crystal, space group, case, theory, volume [A^3/atom]
Pt3CoSi4, P21/m, +1% biaxial strain in the (010) plane, PBEsol, 14.1